{"formula": "Pt3Ba8S", "sg": "R-3m", "case": "Sr on the Ba site (next to 2 Pt and 1 S), with 12.5% strontium", "xc": "HSEsol", "N(E) within ~0.4 eV of EF [states/eV per atom]": 0.579}
{"formula": "Co4RhIr3", "sg": "R3m", "xc": "PBEsol", "magnetization M [μ_B/atom]": 0.8}
{"formula": "Zn4STe3", "sg": "P-43m", "xc": "r2SCAN", "theoretical band-gap energy [eV]": 1.5}
{"formula": "Ba2Au4AlGe3", "sg": "P-4m2", "xc": "WC", "remark": "doubtful: it includes the strain energy of another functional's geometry", "heat of formation [eV atom⁻¹]": -0.6}